Simulation summary

Crystal & Case & Functional & Remark & Result \\
\hline
gaseous ZnS & name: zinc monosulfide & ωB97M-V//ωB97X-D3(BJ) & - & S 3p contribution to the orbital from which the electron is removed in vertical ionisation 96 %; root-mean-square (RMS) radius of the orbital from which the electron is removed in vertical ionization 1.4 angstrom \\
gaseous WS3 & name: tungsten trisulfide & ωB97M-V//ωB97X-D3(BJ) & - & S 3p contribution to the orbital from which the electron is removed in vertical ionisation 99 %; root-mean-square (RMS) radius of the orbital from which the electron is removed in vertical ionization 2.3 angstrom \\
gaseous Sn(SMe)4 & name: tetrakis(methanethiolato)tin & ωB97M-V//ωB97X-D3(BJ) & - & S 3p contribution to the orbital from which the electron is removed in vertical ionisation 92 %; H 1s contribution to the orbital from which the electron is removed in vertical ionisation 5 %; root-mean-square (RMS) radius of the orbital from which the electron is removed in vertical ionization 1.7 angstrom \\
gaseous FeS2 & name: iron disulfide & ωB97M-V//ωB97X-D3(BJ) & a ground state's spin is unsure; spin-contaminated & S 3p contribution to the orbital from which the electron is removed in vertical ionisation 96 %; root-mean-square (RMS) radius of the orbital from which the electron is removed in vertical ionization 2.1 angstrom \\